crystal; space group; case; theory; share of the density of states projected onto magnetic ions at the poorer edge of that gap [%]
ZnRuO₄; P2/c; -; r²SCAN+DMFT at 600 K; 0.00
Fe₅Cr(PO₄)₆; C2/m; double counting: following, bands: pbesol, kelvin: 600; PBEsol+DMFT at 600 K; 0.00
murdochite-type Ni6MnO8; Fm-3m; -; r²SCAN+DMFT at 600 K; 16